Task: estimate the PET-MAD-S 1.6 (machine-learned potential) result for Pd2Cu3In (P-62m).
Answer: volume per atom 14.4 Å³ per atom

Task: estimate the GFN1-xTB (tight binding) result for In2GaAlP4 (#8) (-1.2% biaxial strain in the (100) plane).
Answer: total energy per atom referenced to zero strain 2.997 meV/atom and mean biaxial stress (tension positive) -1.695 GPa